DFT results

At the HSE06 level, Cd<sub>4</sub>AsSe<sub>2</sub>I (space group I-42m) shows a CBM effective mass of 0.10 m_0.

At the PBEsol level, zinc nitride (ZnN<sub>6</sub>) (space group C2) (remark: doubtful) shows a CBM effective mass of 1.35 m_0.